Computed values

## a-Si<sub>0.63</sub>Na<sub>0.23</sub>P<sub>0.08</sub>Ba<sub>0.06</sub>O<sub>x</sub>
r2SCAN with HSE06's shift results
remark: a learned potential made the glass
computed Tauc band gap: 6.36 eV
n(633 nm): 1.501

## a-Si-Al-Y-O-N (cation ratio Si:Al:Y = 65:29:6, N/(N+O) = 0.06)
a learned potential results
mass density: 2.586 g/cm^3
atomic number density: 72.48 atoms/nm³
average coordination number of the cations: 4.197

## a-Hf<sub>0.52</sub>La<sub>0.3</sub>Si<sub>0.18</sub>O<sub>x</sub>
r2SCAN with HSE06's shift results
remark: a learned potential made the glass
computed Tauc band gap: 5.64 eV
n(633 nm): 1.964

## amorphous Sr51Si49 oxynitride with 17% N
r2SCAN results
remark: a learned potential made the glass
formation energy per atom (ΔE<sub>f</sub>): -2.793 eV atom⁻¹

## a-Ge–As–Te (11 at.% Ge, 16 at.% As and 73 at.% Te)
r2SCAN with HSE06's shift results
remark: a learned potential made the glass; this method failed a lab check: Tauc gap, between like materials
computed Tauc band gap: 0.553 eV

## a-Sn<sub>0.53</sub>Ge<sub>0.25</sub>Si<sub>0.13</sub>Zn<sub>0.09</sub>O<sub>x</sub>
r2SCAN+rVV10 results
remark: a learned potential made the glass
mass density: 5.266 g/cm^3
modulus of elasticity: 88.3 GPa
average coordination number of the cations: 5.03
mean bond distance: 1.947 Å
formation energy per atom (E<sub>form</sub>): -1.85 eV atom⁻¹

## a-Al<sub>0.56</sub>Si<sub>0.23</sub>Ca<sub>0.21</sub>O<sub>x</sub>
r2SCAN with HSE06's shift results
remark: a learned potential made the glass
computed Tauc band gap: 6.01 eV
n(633 nm): 1.634

## a-As–Sb–Te (26 at.% As, 22 at.% Sb and 52 at.% Te)
r2SCAN+rVV10 results
remark: a learned potential made the glass
mass density: 5.642 g/cm^3
modulus of elasticity: 20.4 GPa
mean coordination: 2.59
mean bond distance: 2.759 Å
formation energy per atom (E<sub>form</sub>): 0.0586 eV atom⁻¹

## a-Ga<sub>0.55</sub>Hf<sub>0.29</sub>Sn<sub>0.16</sub>O<sub>x</sub>
r2SCAN+rVV10 results
remark: a learned potential made the glass
mass density: 6.792 g/cm^3
modulus of elasticity: 126 GPa
average coordination number of the cations: 5.25
mean bond distance: 1.996 Å
formation energy per atom (E<sub>form</sub>): -2.49 eV atom⁻¹

## a-Hf<sub>0.54</sub>Y<sub>0.36</sub>Sr<sub>0.1</sub>O<sub>x</sub>
r2SCAN results
remark: a learned potential made the glass
static dielectric constant: 18.3

## a-Si<sub>0.56</sub>Al<sub>0.23</sub>B<sub>0.21</sub>O<sub>x</sub>
r2SCAN with HSE06's shift results
remark: a learned potential made the glass
computed Tauc band gap: 7.12 eV
n(633 nm): 1.487

## Fe–Ta–B metallic glass (57 at.% Fe, 19 at.% Ta and 24 at.% B)
r2SCAN results
remark: a learned potential made the glass
mass density: 10.02 g/cm^3
mean coordination: 11.8
mean bond distance: 2.523 Å
formation energy per atom (E<sub>form</sub>): -0.0178 eV atom⁻¹

## amorphous indium tin gallium oxide (In<sub>0.5</sub>Sn<sub>0.43</sub>Ga<sub>0.07</sub>O<sub>1.715</sub>)
r2SCAN results
remark: a learned potential made the glass
static dielectric constant: 14.3

## amorphous Si58Sr28Y14 oxynitride with 36% N
HSE06 results
remark: a learned potential made the glass
computed E<sub>gap</sub> (incl. tail states): 4.20 eV

## a-Si<sub>0.68</sub>Zr<sub>0.2</sub>Al<sub>0.07</sub>Sr<sub>0.05</sub>O<sub>x</sub>
r2SCAN results
remark: a learned potential made the glass
static dielectric constant: 6.68

## a-In<sub>0.7</sub>Ge<sub>0.3</sub>O<sub>x</sub>
r2SCAN+rVV10 results
remark: a learned potential made the glass
mass density: 6.250 g/cm^3
modulus of elasticity: 106 GPa
average coordination number of the cations: 5.44
mean bond distance: 2.075 Å
formation energy per atom (E<sub>form</sub>): -1.78 eV atom⁻¹

## amorphous Ti52Nb48 oxide
r2SCAN with HSE06's shift results
remark: a learned potential made the glass
computed Tauc band gap: 4.01 eV
n(633 nm): 2.346

## a-Ti<sub>0.25</sub>Ge<sub>0.13</sub>Al<sub>0.05</sub>Te<sub>0.57</sub>O<sub>x</sub>
r2SCAN results
remark: a learned potential made the glass
static dielectric constant: 19.7

## a-Al-B-Si-Ba-O-N (cation ratio Al:B:Si:Ba = 43:31:18:8, N/(N+O) = 0.34)
r2SCAN results
remark: a learned potential made the glass
static dielectric constant: 8.05

## a-Si<sub>0.62</sub>Ge<sub>0.32</sub>Al<sub>0.06</sub>O<sub>x</sub>
r2SCAN+rVV10 results
remark: a learned potential made the glass
mass density: 2.767 g/cm^3
modulus of elasticity: 62.0 GPa
average coordination number of the cations: 4.00
mean bond distance: 1.669 Å
formation energy per atom (E<sub>form</sub>): -2.56 eV atom⁻¹

## a-Si–As–Te–Se (23 at.% Si, 18 at.% As, 18 at.% Te and 41 at.% Se)
r2SCAN+rVV10 results
remark: a learned potential made the glass
mass density: 3.969 g/cm^3
modulus of elasticity: 15.4 GPa
mean coordination: 2.65
mean bond distance: 2.406 Å
formation energy per atom (E<sub>form</sub>): -0.186 eV atom⁻¹

## amorphous Al75Y25 oxide
r2SCAN with HSE06's shift results
remark: a learned potential made the glass
computed Tauc band gap: 5.90 eV
n(633 nm): 1.769

## a-SiBO<sub>x</sub> (Si:B = 84:16)
r2SCAN+rVV10 results
remark: a learned potential made the glass
mass density: 2.142 g/cm^3
modulus of elasticity: 55.7 GPa
average coordination number of the cations: 3.83
mean bond distance: 1.587 Å
formation energy per atom (E<sub>form</sub>): -2.91 eV atom⁻¹

## a-Al<sub>0.32</sub>P<sub>0.23</sub>Si<sub>0.23</sub>B<sub>0.22</sub>O<sub>x</sub>
r2SCAN results
remark: a learned potential made the glass
static dielectric constant: 4.62